First-principles data

| formula | symmetry | theory | enthalpy of formation [eV per atom] |
|---|---|---|---|
| Os5Sn2Si | I4/mmm | GGA-PBEsol | 0.39 |
| TaRh2 | Immm | GGA-PBEsol | -0.42 |
| Ru2Ir3Co | Amm2 | SevenNet-0 (machine-learned potential) | 0.04 |
| In8N7Sb | P-4m2 | LDA | -0.02 |